1. In₂GaNSb₂ (I4̄m2, #119), (100) surface, 6.1 Å film: GGA-PBEsol mean nearest-neighbour distance 2.412 Å, minimum interatomic distance 2.125 Å
2. Sc₂AlN₃ (Cmcm, #63), (001) surface, 8.7 Å film: LDA mean nearest-neighbour distance 2.064 Å, z_max − z_min of the slab's atomic positions 6.544 Å, minimum interatomic distance 1.996 Å